tetragonal PbPdBN [P4/nmm] by DFT-r2SCAN -> density of states N(E) averaged over approximately E$_F$ ± 0.2 eV 0.150 states/eV per atom
tetragonal W$_5$Cr$_4$ [I4/mmm] by DFT-PBEsol -> density of states N(E) averaged over approximately E$_F$ ± 0.2 eV 0.572 states/eV per atom
tetragonal YPt$_2$Ge$_2$ [P4/nmm], 6 GPa by HISS+SOC -> density of states N(E) averaged over approximately E$_F$ ± 0.2 eV 0.354 states/eV per atom
rhombohedral Cd$_2$Sn$_2$ZnSe$_5$ [R3m], 3 GPa by DFT-PBEsol -> density of states N(E) averaged over approximately E$_F$ ± 0.2 eV 0.117 states/eV per atom